DFT results

- palladium platinum telluride PdPtTe₂ (C2/m, no. 12), (001) surface plane, 13.6 Å slab: PBEsol computed E_gap 0.00 eV
- 3R-MoS₂, free-standing 2D crystal, 2-layer: LDA computed E_gap 1.18 eV